At the r2SCAN ΔSCF on r2SCAN+rVV10 geometries level, a surface Hf atom (bonded to 6 O and H; 1.6 Å below the adsorbate-free surface's top heavy atom) beside reacted SiH3Cl (split into SiH3 (on Hf and O) and Cl (on Hf)) on hydroxylated monoclinic HfO2(-111), with 2.3 terminal OH and 2.3 bridging OH per nm² (coverage 0.76 per nm²) (remark: its lab check passed, but had no case like this; other products may be lower; less sure for a transition metal in a compound) shows a core-level Hf 4f7/2 binding-energy shift (relative to the substrate's own line) of 0.18 eV, an initial-state part of the Hf 4f7/2 shift (relative to the substrate's own line) of 0.10 eV and a final-state (screening) part of the Hf 4f7/2 shift (relative to the substrate's own line) of 0.08 eV.